Simulation summary

When a Zn atom (with a share of the trapped electrons; neighbours O at 1.99, 2.00 and 2.17 Å; nearest metal Ga at 2.44 Å; 1.78 Å from the defect) at an O vacancy holding one H (charge -1; as H on metal; the missing O was bonded to 1 Ga and 3 Zn; nearest metals Ga at 1.6 Å, Zn at 1.8 Å, Zn at 2.1 Å, Zn at 2.7 Å and Ga at 3.2 Å) in non-crystalline Ga-Zn oxide of metal composition Ga:Zn = 1:5 is calculated with r2SCAN (remark: such values missed their lab check; a learned potential made the glass; metals trap two of the electrons, and in HSE06 such forms are almost never as stable as charge +1; the sign means little, as η is near 1), the ⁶⁷Zn quadrupole coupling constant (C_Q) is 25.1 MHz and the EFG asymmetry parameter η is 0.90.

When a Zn atom (neighbours O at 1.92, 1.95 and 2.00 Å; H at 1.63 Å; nearest metal Zn at 2.64 Å; 1.63 Å from the defect) at interstitial H (charge -1; as H on metal; nearest metals Zn at 1.6 Å, Zn at 1.7 Å, Zn at 2.9 Å, Zn at 3.2 Å and Zn at 3.2 Å) in amorphous In-Zn oxide (In:Zn = 1:5) is calculated with HSE06 on r2SCAN geometries (remark: such values missed their lab check; a learned potential made the glass; usually not the lowest form at this charge; includes a lasting rearrangement of the glass), the ⁶⁷Zn quadrupole coupling constant (C_Q) is 13.2 MHz and the EFG asymmetry parameter η is 0.85.

We ran r2SCAN on a Zn atom (bonded to 5 O; to 6 O without the defect; 2.29 Å from the defect) at an O vacancy with one H 2.9 Å away (charge -1; as H on metal; the missing O was bonded to 4 Zn; the metals nearest to the vacant site are Zn at 1.5 Å, Zn at 1.6 Å, Zn at 1.8 Å, Zn at 2.3 Å and Zn at 3.2 Å) in non-crystalline In-Zn oxide of metal composition In:Zn = 1:2 (remark: such values missed their lab check; a learned potential made the glass; it may ionize in a larger cell; metals trap two of the electrons, and in HSE06 such forms are almost never as stable as charge +1) and found that its ⁶⁷Zn quadrupole coupling constant (C_Q) is -20.2 MHz and its EFG asymmetry parameter η is 0.73.

We ran r2SCAN on a Zn atom (bonded to 4 O; 2.62 Å from the defect) at interstitial H (charge +1; as a hydroxyl; nearest metals Zn at 2.4 Å, Zn at 2.4 Å, Zn at 2.6 Å, Ga at 2.7 Å and Zn at 2.7 Å) in amorphous Ga-Zn oxide (Ga:Zn = 1:1) (remark: such values missed their lab check; a learned potential made the glass; includes a lasting rearrangement of the glass; the sign means little, as η is near 1) and found that its ⁶⁷Zn quadrupole coupling constant (C_Q) is 20.3 MHz and its EFG asymmetry parameter η is 0.96.

When a Zn atom (bonded to 4 O at 1.95 to 2.04 Å) in amorphous In-Zn oxide (In:Zn = 1:3) (defect-free, quenched sample 5) is calculated with HSE06 on r2SCAN geometries (remark: such values missed their lab check; a learned potential made the glass), the ⁶⁷Zn quadrupole coupling constant (C_Q) is 17.7 MHz.

When a Zn atom (bonded to 4 O; 2.44 Å from the defect) at an O vacancy holding one H (charge -1; as H on metal; the missing O was bonded to 1 Ga and 2 Zn; nearest metals Zn at 1.5 Å, Ga at 1.6 Å, Zn at 1.9 Å, Ga at 3.2 Å and Zn at 3.2 Å) in non-crystalline Ga-Zn oxide of metal composition Ga:Zn = 1:2 is calculated with HSE06 on r2SCAN geometries (remark: such values missed their lab check; a learned potential made the glass; metals trap two of the electrons, and in HSE06 such forms are almost never as stable as charge +1), the ⁶⁷Zn quadrupole coupling constant (C_Q) is 20.5 MHz.

When a Zn atom (bonded to 4 O; 3.94 Å from the defect) at an O vacancy (charge +2; the missing O was bonded to 2 Ga and 1 Zn; nearest metals Zn at 1.9 Å, Ga at 2.5 Å, Ga at 2.8 Å, Ga at 2.8 Å and Ga at 3.2 Å) in non-crystalline Ga-Zn oxide of metal composition Ga:Zn = 2:1 is calculated with HSE06 on r2SCAN geometries (remark: such values missed their lab check; a learned potential made the glass), the ⁶⁷Zn quadrupole coupling constant (C_Q) is 50.9 MHz.

We ran HSE06 on r2SCAN geometries on a Zn atom (bonded to 4 O; 3.75 Å from the defect) at interstitial H (charge -1; as a hydroxyl; nearest metals Zn at 2.3 Å, Zn at 2.4 Å, In at 3.0 Å, Ga at 3.0 Å and In at 3.0 Å) in a-InGaZnO₄ (cooling rate 270 K/ps) (remark: such values missed their lab check; a learned potential made the glass; metals trap two of the electrons, and in HSE06 such forms are almost never as stable as charge +1) and found that its ⁶⁷Zn quadrupole coupling constant (C_Q) is -35.5 MHz.

We ran r2SCAN on a Zn atom (bonded to 4 O; 3.02 Å from the defect) at an O vacancy holding two H (charge 0; as two H on metals; the missing O was bonded to 2 Ga and 1 Zn; nearest metals Ga at 1.8 Å, Ga at 1.9 Å, Zn at 2.5 Å, Ga at 2.6 Å and Zn at 3.2 Å) in amorphous mixed oxide of indium, gallium and zinc in the atomic proportions 1:3:6 (remark: such values missed their lab check; a learned potential made the glass) and found that its ⁶⁷Zn quadrupole coupling constant (C_Q) is -26.6 MHz and its EFG asymmetry parameter η is 0.88.

When a Zn atom (bonded to 4 O; 3.94 Å from the defect) at an O vacancy (charge 0; the missing O was bonded to 2 In and 1 Zn; nearest metals In at 1.7 Å, In at 2.2 Å, Zn at 2.4 Å, In at 3.0 Å and In at 3.1 Å) in amorphous mixed oxide of indium, gallium and zinc in the atomic proportions 2:1:3 is calculated with HSE06 on r2SCAN geometries (remark: such values missed their lab check; a learned potential made the glass), the ⁶⁷Zn quadrupole coupling constant (C_Q) is -14.1 MHz.

We ran HSE06 on r2SCAN geometries on a Zn atom (bonded to 4 O; 3.84 Å from the defect) at an O vacancy (charge 0; the missing O was bonded to 1 In, 1 Ga and 2 Zn; nearest metals Ga at 1.6 Å, Zn at 1.7 Å, In at 2.1 Å, Zn at 2.6 Å and Ga at 3.3 Å) in amorphous mixed oxide of indium, gallium and zinc in the atomic proportions 1:1:4 (remark: such values missed their lab check; a learned potential made the glass) and found that its ⁶⁷Zn quadrupole coupling constant (C_Q) is -26.6 MHz.

When a Zn atom (bonded to 4 O; 2.62 Å from the defect) at interstitial H (charge +1; as a hydroxyl; nearest metals Zn at 2.4 Å, Zn at 2.5 Å, In at 2.6 Å, Zn at 2.6 Å and Zn at 3.0 Å) in amorphous In-Zn oxide (In:Zn = 2:1) is calculated with LAK on r2SCAN geometries (remark: such values missed their lab check; a learned potential made the glass), the ⁶⁷Zn quadrupole coupling constant (C_Q) is 25.8 MHz.